First-principles data

compound  space group  case  theory  remark  result
amorphous Si3N4 with 4.3 NH2 and 4.3 NH per nm²  -  reaction N-H* + MoCl5 → N-MoCl4* + HCl at a full inhibitor layer of benzotriazole (bound by benzotriazole + NH2* → C6H4N3* + NH3; 3.4 per nm²), 1.16 nm² cell  r2SCAN+rVV10  an unconfirmed saddle; one patch of a glass that a learned potential made; the slab has a lower form  Mo–N distance of the forming or breaking bond in the activated complex 2.04 Å; N–H distance of the forming or breaking bond in the activated complex 1.43 Å; Mo–Cl distance of the forming or breaking bond in the activated complex 2.86 Å; H–Cl distance of the forming or breaking bond in the activated complex 1.45 Å
gas-phase reaction Hf(iBu)(OMe)3 → HfH(OMe)3 + Me2C=CH2  -  -  ωB97M(2)//PBE0-D3(BJ)  not checked against measurements  enthalpy of activation, ΔH‡, at T = 298 K for one step 133.1 kJ mol⁻¹
ferroelectric LiNbO3  R3c  La on Li's site, with the pure elements as reservoirs  r2SCAN with HSE06 band edges  not checked against measurements  midgap formation energy -4.00 eV; most stable charge state with the Fermi level at midgap 2 e
amorphous InGaZnO4 of low density (5.53 g/cm³)  -  Ga atom (bonded to 5 O at 1.84 to 2.05 Å), defect-free, quenched sample 7  r²SCAN  such values missed their lab check; a learned potential made the glass  C_Q(⁷¹Ga) -12.0 MHz; asymmetry parameter of the nuclear quadrupole interaction 0.21
polar orthorhombic (Pca21) Hf0.5Zr0.5O2 with Ta on 3.12% of the cation sites and N on 1.56% of the anion sites  -  stress-free, one quasi-random Zr16Hf15TaO63N cell  HSE  not checked against measurements  theoretical band-gap energy (counting any defect levels) 5.08 eV
gas-phase dissociative electron attachment e⁻ + Mo(NtBu)2(OH)2 → Mo(NtBu)(OH)2⁻ + NtBu  -  -  r2SCAN-D4//ωB97X-D3(BJ)  not checked against measurements  thermochemical reaction threshold ΔE(0 K) 3.83 eV
amorphous TiO2 with 4.1 OH per nm²  -  reaction Ru(cymene)(chd) → Ru(cymene)* + chd (Ru(cymene)(chd) = (1,3-cyclohexadiene)(p-cymene)ruthenium), 1.46 nm² cell  r2SCAN+rVV10  one patch of a glass that a learned potential made; the saddle covers only part of the step  dTS(Ru–O) of the bond formed in the reaction 2.12 Å; smallest of the 4 scissile ruthenium–carbon bond distances at the transition state 2.71 Å; longest ruthenium–carbon distance in the transition state among the 4 such bonds broken in the reaction 4.19 Å; lower limit on the imaginary-mode wavenumber at the TS 70 cm⁻¹
gas-phase reaction BMe2(OEt) → BHMe2 + MeCHO  -  -  CCSD(T)//PBE0-D3(BJ)  not checked against measurements  enthalpy change of the reaction at 298 K 208.9 kJ mol⁻¹
Hf0.5Zr0.5O2 (polar orthorhombic Pca2₁) doped with Sc on 6.25% of the cation sublattice and charge-balanced by vacancies on 1.56% of O sites  -  Hf15Zr15Sc2O63 SQS (one configuration), (001) film strained biaxially by -1%, collective polarization reversal, o-t-o path  r2SCAN+rVV10  not checked against measurements  ferroelectric switching barrier 48.1 meV per formula unit; energy of the switched state relative to the initial state, with the dopant sites unchanged 6.4 meV per formula unit; spontaneous polarization Ps (half the switched charge along c) 52.9 μC cm⁻²
3C-silicon carbide  -  cobalt incorporated on the carbon sublattice, net charge +1, off-centre Co in the optimised geometry, akin to an interstitial with an adjacent vacancy  GGA-PBEsol  from a small supercell, whose images affect the defect strongly; rough, as a distortion around the defect is nearly unstable  k_stretch(Co–C) for the 3 nearest C neighbouring Co or its starting site 5.1 eV/Å²; k_stretch(Co–Si) for the 3 nearest Si neighbouring Co or its starting site 10.6 eV/Å²; longitudinal spring constant between cobalt and its 4th through 6th nearest silicon atoms among the neighbors of its relaxed and initial positions 1.6 eV/Å²; radial force constant for the 7th shortest Co–Si contact (counting Si atoms neighbouring Co or its unrelaxed site) -2.7 eV/Å²
reaction ScCp3(g) + 5/2 [AlCl3]2(g) + 8 H2(g) → Al3Sc(s) + 2 AlCp(g) + CpH(g) + 15 HCl(g)  -  -  r2SCAN+rVV10//rev-vdW-DF2  this method missed its lab check, putting depositions too far uphill  electronic contribution to the reaction energy 22.84 eV; ΔrG at 200 °C, pi = 1 bar for every gas 17.87 eV; ΔrG at 300 °C, pi = 1 bar for every gas 16.86 eV; ΔrG at 400 °C, pi = 1 bar for every gas 15.88 eV
YAG garnet  -  tungsten incorporated on the yttrium sublattice  G₀W₀@r2SCAN + r2SCAN relaxation energies  spin-orbit coupling matters here, and is left out; less sure for a partly filled d or f shell; the carriers may be the host's own; a charge may not be stable; the host's gap may be too narrow; not converged with the cell's size; not checked against measurements  transition level ε(1−/0) measured from the VBM 6.67 eV
aqueous conversion of [In(C6H5O7)(H2O)3] (octahedral, singlet, ligand bound by 1 alcohol O and 2 carboxyl O, protonated at carboxyl O) to [In(C6H6O7)(OH)(H2O)2] (octahedral, singlet, ligand bound by 1 alcohol O and 2 carboxyl O, protonated at carboxyl O ×2)  -  balanced by liquid water; ligand, in any protonation state: citrate  PBE0-D3(BJ)/SMD//B3LYP-D4 with no outer waters  not checked against measurements  ΔG° at 25 °C 18.1 kJ mol⁻¹
Si(110) with adsorbed H covering the rest of the surface  -  band of the bend of SiH bonded to three Si (4 modes per cell) at the reacting site before the step SiH3* → SiH* + H2(g) (at two bonded surface atoms (Si-SiH3 and Si-H)), 1.3 nm² surface cell  r2SCAN+rVV10  not checked against measurements; this method's intensities are noisy on Si and Ge, and weak ones by twofold or more  IIR per cell (E ⊥ surface) 1.9 km/mol
In-Ga-Zn oxide (amorphous, 3:1:1 metal atomic ratio)  -  In atom (neighbours O at 2.10, 2.11, 2.20 and 2.21 Å; H at 1.82 Å; nearest metal In at 3.24 Å; 1.82 Å from the defect) at an O vacancy holding one H (charge +1; as H on metal; the missing O was bonded to 1 In and 3 Zn; nearest metals Zn at 2.0 Å, Zn at 2.1 Å, Zn at 2.4 Å, In at 2.5 Å and In at 3.0 Å)  HSE06 on r2SCAN geometries  such values missed their lab check, which had only other elements; a learned potential made the glass  quadrupole coupling constant C_Q of ¹¹⁵In -124 MHz; asymmetry parameter of the nuclear quadrupole interaction 0.67
amorphous Ta2O5 with 4.7 OH per nm²  -  reaction [C4H9S]* + HfCl4 → Cl* + [C4H9S]HfCl3 at a full inhibitor layer of butanethiol (bound by BuSH + OH* → C4H9S* + H2O; 3.1 per nm²), 1.27 nm² cell, gas at 10 Pa  transition-state theory on optB88-vdW//r2SCAN+rVV10  not checked against measurements; a lower path may exist; from a constrained structure, not a true saddle; in the adsorbed product the ligand only bridges to the surface; one patch of a glass that a learned potential made; the product can fall back, so it assumes a further step that takes 1 s; the products lie above the transition state; the slab has a lower form; the top may be a constrained point on the way into the layer; with estimated vibrations  lg(r_net / s⁻¹) per site, competing pathways excluded, T = 150 °C -5.4; lg(r_net / s⁻¹) per site, competing pathways excluded, T = 250 °C -2.9; lg(r_net / s⁻¹) per site, competing pathways excluded, T = 350 °C -1.1
reaction Rh(acac)(cod)* → Rh(CH3C(O)CHC(CH2)O)(cod)* + H* on Rh(111) precovered with 10.2 Si per nm²  -  1.57 nm² cell, acac: acetylacetonate, cod: 1,5-cyclooctadiene  RPBE//rev-vdW-DF2  a bond is so stretched that an adsorbate may be little more than its pieces; an adsorbed state may be short-lived; the barrier may be far too high, as the path may not begin at the reactant's lowest pose; only an estimate, as no saddle converged  energy barrier for the surface reaction from the adsorbed initial state 1.43 eV
O vacancy near the interface of La-doped HfO2/SiO2 on Si(001)  -  0.2 Å into the amorphous HfO2 from interface 2, the first interface of SiO2 with HfO2, total charge 0, reaction: the O vacancy + H2 → 2 H on its cations  HSE06 + transition-state theory with a kT/h prefactor  one path at one site in one model; the bonds that change differ from those named; not checked against measurements  base-10 logarithm of the zero-point-corrected forward rate in s⁻¹ at 125 °C 10.7; base-10 logarithm of the zero-point-corrected forward rate in s⁻¹ at 400 °C 11.8; log10 k_−1 (k_−1 in s⁻¹, reverse step, ZPE-corrected) at 125 °C 6.3; log10 k_−1 (k_−1 in s⁻¹, reverse step, ZPE-corrected) at 400 °C 9.2
gaseous Ni(NMe2)⁻  -  anion of: (dimethylamido)nickel  ωB97M-V//ωB97X-D3(BJ)  a ground state's spin is unsure  ground state multiplicity M 3
Cr adatom on freestanding h-BN monolayer with a B vacancy, biaxially stretched by 4%  -  -  r2SCAN+rVV10  this method missed its lab check  binding energy at the most stable site, relative to the free atom (positive = bound) 9.31 eV; relative energy of the permeation transition state (reference: isolated atom) -8.53 eV; energy relative to bulk Cr at its deepest site -5.56 eV; energy relative to bulk Cr at the transition state for passing through -4.78 eV; energy at the most stable site relative to an adatom on the pristine sheet -9.00 eV; energy at the top of the pass-through path measured from the adatom state on the pristine monolayer -8.22 eV
aqueous cleavage of the Si-H bond of Si(NH2)3-H (a cluster model of hydrogen-rich nitride or polysilazane) by OH⁻  -  3 additional explicit water molecules, 1 M etchant, associative mechanism  ωB97M-V/C-PCM//B3LYP-D4  this method missed its lab check  Gibbs energy ΔG of the post-reactive complex relative to the reactants at infinite separation (25 °C) -74.6 kJ mol⁻¹
the gas-phase dissociative electron attachment e⁻ + WF6 → WF5 + F⁻  -  -  r2SCAN-D4//ωB97X-D3(BJ)  not checked against measurements  thermochemical reaction threshold ΔE(0 K) 2.13 eV
the Σ29 (520)[001] symmetric tilt grain boundary in CsCl-type RuAl  -  -  LDA + Landauer transport  the same calculation in r2SCAN missed its lab check on pure metals' clean boundaries; a lower structure may exist; its magnetic state is unsure  spin-up RA product 4.23 fΩ m²; AR_↓ 4.23 fΩ m²
single Cu adatom on a single pseudomorphic layer of W on Ru(0001)  -  -  transition-state theory on r2SCAN+rVV10  not checked against measurements; the added element's arrangement is assumed; only a scale, as the barrier is under 3 kT  adatom hop rate per path along the easy diffusion direction at 100 °C 1.2e+11 s⁻¹; adatom hop rate per path along the easy diffusion direction at 250 °C 2.7e+11 s⁻¹; adatom hop rate per path along the easy diffusion direction at 400 °C 4.1e+11 s⁻¹